formula  system  functional  remark  result
zinc-blende silicon carbide  C_Si–N_C pair, ground-state structure at each charge state q  HSE06 hybrid DFT  not checked against measurements  relaxation volume in charge state +1 with the Fermi level at the valence band maximum -9.0 Å3; defect relaxation volume in charge state +1 at EF = E_CBM -9.4 Å3; dΔE_f/dε for (001) in-plane biaxial strain (positive in tension), q = +1, εF = 0 at the VBM 173 meV/%; strain derivative of the defect formation energy for uniaxial stress along [110] (tensile strain positive), charge state +1, EF at the VBM, minimum over defect orientations 16 meV/%; formation energy change per unit tensile strain under [110] uniaxial stress, highest value over orientations, q = +1, EF at the valence band maximum 166 meV/%
ferroelectric orthorhombic hafnia  Sc_Hf–Ta_Hf pair, ground-state structure at each charge state q  r2SCAN meta-GGA  not checked against measurements  relaxation volume ΔV_rel of the 0 charge state -2.7 Å3; strain derivative of the formation energy in charge state 0 under tensile biaxial strain in the (001) plane 59 meV/%; dE_f/dε (uniaxial stress ∥ [100], tensile ε > 0, q = 0) 15 meV/%